Calculations on gaseous WF4Cl2 (name: dichlorotetrafluorotungsten) with ωB97M-V//ωB97X-D3(BJ) yield a W 5d character of the excess-electron orbital in the relaxed anion of 63 %, a Cl 3p character of the excess-electron orbital in the relaxed anion of 18 %, a F 2p character of the excess-electron orbital in the relaxed anion of 14 %, a fraction of the excess-electron orbital not spanned by the occupied free-atom shells at the anion equilibrium geometry of 5 % and an rms radius of the added electron's orbital at the anion equilibrium geometry of 1.6 Å.
With r2SCAN+rVV10, we obtain for acetic acid adsorbed on H-capped silicon (100)-(2×1) surface, one H on each atom of the dimers (lateral cell area: 1.18 nm²) a shortest distance from the molecule's O to the surface's Si of 3.16 Å.